Ge3C (P3m1), -0.8% biaxial strain in the (10-10) plane / PBEsol / volume per atom 17 Å³/atom
YIn2GaN4 (Pm) / PBEsol (remark: doubtful) / ε(0) 13
rhombohedral LaS<sub>2</sub>Y (R3m, no. 160) / HSE06 / N(E) within ~0.2 eV of E<sub>F</sub> 0.181 states/eV per atom / average v<sub>F</sub> 4.189 10⁵ m/s
rhombohedral CsI<sub>6</sub>InRb<sub>2</sub> (R3, no. 146) / r2SCAN+D3(BJ) / calculated band gap 2.3 eV
rhombohedral Ge<sub>4</sub>STe<sub>3</sub> (R-3m, no. 166) / PET-OMAD-S (machine-learned potential) / wavenumber of the lowest-lying optical phonon at the Brillouin zone centre (negative if imaginary) -90.01 cm^-1
tetragonal Al<sub>2</sub>NP (P-4m2, no. 115), [100] axis strained uniaxially by -0.8% / PBEsol (remark: doubtful) / electron-phonon resistivity at 300 K 51 uOhm cm
tetragonal InIr<sub>2</sub>Sn (P4/mmm, no. 123) / PET-OMAD-S (machine-learned potential) / G<sub>H</sub> 61.82 GPa / E<sub>VRH</sub> 167.2 GPa / C<sub>11</sub> 255.3 GPa / C<sub>12</sub> 158.4 GPa / C<sub>13</sub> 150.8 GPa / C<sub>33</sub> 265.7 GPa
tetragonal Au<sub>2</sub>BiIn<sub>2</sub>Sb (P-4m2, no. 115), +1% biaxial strain parallel to (001) / HSE06 / N(E) within ~0.2 eV of E<sub>F</sub> 0.310 states/eV per atom / strain energy 1.972 meV/atom / direction-averaged in-plane stress σ<sub>ip</sub> (positive for tension) 0.923 GPa
TiRuCuSn (I-4m2) / PBEsol (remark: without LO-TO splitting) / maximum zone-center phonon frequency (no LO-TO splitting) 245 cm^-1
AgCuCdSnS4 (I-4) / HSE06 / calculated E<sub>g</sub>^dir 1.109 eV
trigonal Ba<sub>2</sub>NiO<sub>6</sub>Pd (P-3m1, no. 164) / HSE06 (remark: doubtful: it includes the strain energy of another functional's geometry) / enthalpy of mixing ΔH<sub>mix</sub> from the P63/mmc end members BaNiO<sub>3</sub> and BaPdO<sub>3</sub> 1.218 meV/atom
Ga2AlSb2As (Imm2) / HSE06 (remark: doubtful: it includes the strain energy of another functional's geometry) / E<sub>form</sub> -0.3 eV/atom
trigonal AlGa<sub>3</sub>P<sub>4</sub> (P3m1, no. 156), lattice parameters set to Ga<sub>3</sub>AlAs<sub>4</sub> values / r2SCAN0 / calculated E<sub>g</sub>^dir 2.768 eV
monoclinic I<sub>4</sub>PbRb<sub>2</sub> (C2/m, no. 12) / r2SCAN+SOC (remark: doubtful: it includes the strain energy of another functional's geometry) / E<sub>form</sub> -1.4 eV/atom
Ba5PbSr2Ta4O18 (P-6) / SevenNet-0 (machine-learned potential) / E<sub>form</sub> -2.9 eV/atom
hexagonal Sn<sub>5</sub>Sr (P6/mmm, no. 191) / PBEsol / calculated band gap 0.0 eV